Q: What does HSE06 hybrid DFT give for Cd4HgS5 in I-4, #82?
A: The theoretical band gap is 1.7 eV.

Task: estimate the HSE06 hybrid DFT result for Lu2CaO4 in Pnma, #62.
Answer: theoretical lowest direct bandgap 5.34 eV